{"compound": "rutile SnO2", "system": "+2.4% [100]/[001] shear strain", "method": "GLLB-SC", "calculated electronic band gap [eV]": 3.02, "experimental value": "SnO2 (P42/mnm): band gap = 3.6 eV (n-type)"}
{"compound": "monoclinic Ni2Co3Si10", "space_group": "C2/m", "system": "ε_[010] = -1%, uniaxial", "method": "GFN1-xTB (tight binding)", "strain energy per atom [meV/atom]": 0.392, "uniaxial stress σ (positive in tension) [GPa]": -0.994}
{"compound": "orthorhombic ZnMgSiO4", "space_group": "Imma", "system": "ε_[010] = -1.2%, uniaxial", "method": "r2SCAN", "longest Mg bond length in the first coordination shell [angstrom]": 2.074, "mean strain normal to the load axis [%]": 0.344}
{"compound": "tetragonal CeAsP", "space_group": "P4/nmm", "method": "PBE", "remark": "doubtful", "DOS within ~0.2 eV of E_F [states/eV per atom]": 0.546}